Simulation summary

tetragonal LaOCl(001) on top of tetragonal Dy₂O₂Te(103)
functional: r2SCAN+rVV10 with HSE06 band edges
remark: 4f levels left out
valence offset (film less substrate): -3.03 eV
conduction offset (film less substrate): 0.905 eV

I41/a CaWO4(001) on Pbcm TlF(100)
functional: r2SCAN+rVV10 with HSE06 band edges
valence offset (film less substrate): -2.05 eV
conduction offset (film less substrate): 0.0320 eV

hexagonal AlN(10-10) on top of rhombohedral RbDyO₂(0001)
functional: r2SCAN+rVV10 with HSE06 band edges
remark: 4f levels left out
valence offset (film less substrate): -3.42 eV
conduction offset (film less substrate): -2.81 eV

rock-salt KH(100) on top of tetragonal Sr₂TiO₄(001)
functional: r2SCAN+rVV10 with HSE06 band edges
valence offset (film less substrate): 0.0369 eV
conduction offset (film less substrate): 1.01 eV

cubic CdS(111)A on top of rhombohedral Bi₂Te₂S(0001)
functional: r2SCAN+rVV10 with HSE06 band edges
valence offset (film less substrate): -0.123 eV
conduction offset (film less substrate): 1.75 eV

hexagonal GaN(11-20) on top of monoclinic Y₂MoO₆(100)
functional: r2SCAN+rVV10 with HSE06 band edges
valence offset (film less substrate): 0.671 eV
conduction offset (film less substrate): 0.539 eV

cubic KBr(100) on top of tetragonal LaOBr(001)
functional: r2SCAN+rVV10 with HSE06 band edges
valence offset (film less substrate): 1.19 eV
conduction offset (film less substrate): 1.68 eV

cubic SrF₂(111) on top of SnSe(100) (Pnma)
functional: r2SCAN+rVV10 with HSE06 band edges
valence offset (film less substrate): -4.94 eV
conduction offset (film less substrate): 3.15 eV

tetragonal K₂PtCl₄(001) on top of HfO₂(001) (Pbca)
functional: r2SCAN+rVV10 with HSE06 band edges
valence offset (film less substrate): 4.32 eV
conduction offset (film less substrate): 1.38 eV

B1 NaI(110) on top of cubic ScNiBi(110), coincidence cell 2
functional: r2SCAN+rVV10 with HSE06 band edges
valence offset (film less substrate): -3.74 eV
conduction offset (film less substrate): 0.521 eV

I-42d AgAlTe2(101) on R-3m LiCoO2(0001)
functional: r2SCAN+rVV10 with HSE06 band edges
valence offset (film less substrate): 0.314 eV
conduction offset (film less substrate): -1.98 eV

β-TeO₃(10-11) on top of rhombohedral Ga₂O₃(10-11), coincidence cell 3
functional: r2SCAN+rVV10 with HSE06 band edges
valence offset (film less substrate): -0.659 eV
conduction offset (film less substrate): -2.15 eV

tetragonal Pr₂O₂Te(101) on top of cubic Ge(111)
functional: r2SCAN+rVV10 with HSE06 band edges
remark: 4f levels left out
valence offset (film less substrate): 0.0137 eV
conduction offset (film less substrate): 1.59 eV

cubic RbBr(100) on top of cubic Rb₂PtCl₆(110), coincidence cell 3
functional: r2SCAN+rVV10 with HSE06 band edges
valence offset (film less substrate): 1.28 eV
conduction offset (film less substrate): 3.62 eV

α-ZnAl₂S₄(100) on top of hexagonal CdS(11-20)
functional: r2SCAN+rVV10 with HSE06 band edges
valence offset (film less substrate): -0.483 eV
conduction offset (film less substrate): 0.738 eV

hexagonal BN(0001) on top of tetragonal Bi₂O₂Se(112), coincidence cell 2
functional: r2SCAN+rVV10 with HSE06 band edges
valence offset (film less substrate): -1.43 eV
conduction offset (film less substrate): 3.14 eV